Calculated properties

monoclinic AlSnZn11 (C2/m) by DFT-r2SCAN → enthalpy of formation 0.1 eV/atom
CsCrP2O7 (P21/c) by r²SCAN+U → enthalpy of formation -2.5 eV/atom
tetragonal FeGaPt2 (I4/mmm) by DFT-r2SCAN → enthalpy of formation -0.5 eV/atom
Ca2Ni3Ga (P63/mmc) by DFT-r2SCAN → enthalpy of formation -0.3 eV/atom
TaVRh6 (P4/mmm) by DFT-r2SCAN → enthalpy of formation -0.5 eV/atom
Ba2MgAu3Sn4 (P-4m2) by DFT-r2SCAN → enthalpy of formation -0.6 eV/atom
trigonal Ba2MnSe6Ti (P-3m1) by r²SCAN+rVV10 → enthalpy of formation -1.6 eV/atom
tetragonal CuMn2Pt9 (P4/mmm) by DFT-r2SCAN → enthalpy of formation -0.4 eV/atom